Q: What does PBEsol give for monoclinic Mn3FePd4 intermetallic [P2/m, No. 10]?
A: The magnetic moment is 2.02 μB per atom.

Q: What does r²SCAN give for In2PAs [P-4m2] (remark: without LO-TO splitting)?
A: The highest phonon wavenumber at q = 0 (without LO–TO splitting) is 318 cm⁻¹.

Q: What does HSE12 give for monoclinic Pb3Sn2HgTe6 (lead tin mercury telluride) [C2/m, No. 12]?
A: The volume is 32.5 Å^3/atom.

Q: What does r2SCAN-L give for monoclinic Na2YScTe4 (sodium yttrium scandium telluride) [P2/m, No. 10]?
A: The computed Eg^dir is 1.138 eV.

Q: What does r2SCAN+D3(BJ) give for SnTiPtSe6 [P-31m]?
A: The volume is 23.5 Å^3/atom.

Task: estimate the PBEsol+SOC result for hexagonal HoFe3Au2 intermetallic [P6/mmm, No. 191] (in the unit cell of HoFe3Cu2).
Answer: magnetic moment 1.56 μB per atom

Task: estimate the SevenNet-0 (machine-learned potential) result for tetragonal Pd2SSe [P-4m2, No. 115].
Answer: C44 9.19 GPa, ν (Hill average) 0.435, polycrystalline P-wave velocity 3.974 km s⁻¹, transverse acoustic velocity vT in polycrystalline form 1.352 km s⁻¹ and ΘD (elastic) 165.7 K

Task: estimate the r²SCAN result for NbGeC2 [P3m1] (on the lattice of NbSiC2).
Answer: nearest-neighbor distance averaged over all atoms 1.978 Å and ⟨dNN⟩ (Ge site, 4-fold coordination) 1.957 Å

Task: estimate the r2SCAN+D3(BJ) result for C6H4BClF3AsO2 [C2/c].
Answer: electron effective mass 3.59 mₑ

Q: What does PBEsol give for C14 NbCo2 [P63/mmc]?
A: The near-Fermi-level density of states (DOS, window half-width ≈ 0.4 eV) is 1.468 states/eV per atom, the DOS spin polarization near EF is -5.45 % and the largest on-site spin moment is 0.497 Bohr magnetons.

Task: estimate the PBEsol result for hexagonal Au5In intermetallic [P-62m, No. 189].
Answer: near-Fermi-level density of states (DOS, window half-width ≈ 0.2 eV) 0.301 states/eV per atom

Task: estimate the r²SCAN result for orthorhombic Bi2SbS4 [Imma, No. 74] (ε_[100] = -1%, uniaxial).
Answer: largest Bi–ligand distance in the first coordination shell 2.893 Å